Computed values

Crystal & Space group & System & Functional & Remark & WF [eV] \\
\hline
TaW$_{2}$Mo & P4mm & (110)-oriented surface, 6.7 Å thick & r²SCAN+D3(BJ)-ATM & - & 4.79 \\
Ti$_{2}$Au$_{2}$C & R-3m & (10-11)-oriented surface, 10.5 Å thick & GGA-PBEsol & - & 3.84 \\
Ca4RhAg3 & R-3m & (10-10) surface, 5.8 Å film & HSEsol & - & 2.98 \\
Ag$_{2}$CuAl & P4mm & (110)-oriented surface, 6.4 Å thick & HSE & doubtful & 4.31 \\
La$_{3}$Ta$_{2}$N$_{6}$ & I4/mmm & (101)-oriented surface, 7.9 Å thick & GGA-PBEsol & - & 2.56 \\
YAuSi & P-6m2 & (11-20)-oriented surface, 10.7 Å thick & MS1 & - & 4.09 \\
Co2Cu5 & C2/m & (100) surface, 8.2 Å film & vdW-DF-cx & - & 4.67 \\
Ta$_{2}$NbW$_{3}$ & Cmmm & (010)-oriented surface, 6.8 Å thick & r²SCAN & - & 4.79 \\
TiPt$_{4}$ & Imma & (100)-oriented surface, 7.9 Å thick & HSE & - & 4.87 \\
W$_{4}$Mo$_{2}$C$_{3}$ & Cm & (010)-oriented surface, 18.0 Å thick & r²SCAN+rVV10 & - & 4.64 \\
Y4ScAs5 & I4/m & (001) surface, 8.5 Å film & LDA & doubtful & 4.12 \\
Mg4In3 & P63/m & (0001) surface, 5.3 Å film & LDA & doubtful & 3.71 \\
Zr3Sn & Cmcm & (001) surface, 10.3 Å film & r²SCAN+SOC & - & 4.05 \\
PdNiIn$_{2}$ & Fm-3m & (110)-oriented surface, 4.5 Å thick & GGA-PBEsol & - & 4.53 \\
Ti$_{3}$Pd$_{7}$ & C2/m & (100)-oriented surface, 13.7 Å thick & HSE & - & 3.49 \\
BaZn$_{2}$Al & R-3m & (11-20)-oriented surface, 6.6 Å thick & r²SCAN+SOC & - & 3.22 \\
CaCu2Al & R3m & (11-20) surface, 10.4 Å film & rev-vdW-DF2 & - & 3.97 \\
Zr$_{2}$Ta$_{3}$Si$_{4}$ & P2$_{1}$/c & (010)-oriented surface, 6.8 Å thick & GGA-PBEsol & - & 3.71 \\
Mg$_{7}$Zn$_{2}$Al$_{2}$ & C2/m & (100)-oriented surface, 10.6 Å thick & HSE & - & 3.72 \\
Pd$_{3}$Ag & Pm-3m & (111)-oriented surface, 11.3 Å thick & rVV10 & - & 5.36 \\
La2PdCuO6 & - & (11-20) film, about 8 Å thick & MGGAC & doubtful & 5.83 \\
LiFePb2O6 & - & (010) film, about 8 Å thick (on the ordered crystal's own axes), with Zr for the outermost Pb & BEEF-vdW & - & 5.35 \\
Fe$_{4}$Ni$_{5}$ & - & slab model of the (100) surface, film thickness ~11 Å, {110}-oriented with respect to the parent cubic axes, Mn in place of the outermost Fe & HSE & doubtful: the cells may be in different spin or electronic states, so their differences needn't come from the stated change & 3.78 \\
Hf4GaGeC2 & P-6m2 & (11-20) surface, 8.2 Å film & GGA-PBEsol & - & 3.43 \\
Sc$_{8}$InS$_{4}$ & I4/m & (101)-oriented surface, 6.9 Å thick & GGA-PBEsol & - & 3.15 \\
ScNi2B2C & - & (100) film, about 8 Å thick (on the ordered crystal's own axes), with Co for the outermost Ni & HSE & - & 4.47 \\
Ra$_{2}$AuO$_{3}$ & Immm & (001)-oriented surface, 13.4 Å thick & r²SCAN & - & 1.32 \\
CoNi2Al2 & - & (10-11) film, about 9 Å thick (on the ordered crystal's own axes), with In for the outermost Al & r²SCAN & doubtful & 4.26 \\
WIr & - & slab model of the (110) surface, film thickness ~8 Å, {100}-oriented with respect to the parent cubic axes, Ni in place of the outermost Ir & GGA-PBEsol & - & 4.35 \\
MoNi$_{5}$ & Cmmm & (100)-oriented surface, 7.1 Å thick & GGA-PBEsol & - & 4.87 \\
CaLaInGa & F-43m & (110)-oriented surface, 10.7 Å thick & GGA-PBEsol & - & 3.17 \\
TaGeSb & - & (100) film, about 7 Å thick (on the ordered crystal's own axes), with Nb for the outermost Ta & mBEEF & - & 4.39 \\